DFT results

| Crystal | Space group | Case | Method | Total spin magnetic moment of the cell [μ_B] | Maximum spin magnetic moment on a single atom [μ_B] |
|---|---|---|---|---|---|
| orthorhombic BaSi2 | - | sodium substituting for silicon (site 2 of 3), 1 of 16 replaced | r2SCAN | 1 | 0.158 |
| monoclinic Na2PdO3 | C2/m, no. 12 | neutral interstitial lithium atom, 36 atoms per supercell | r2SCAN+D3(BJ)-ATM | 1 | 0.568 |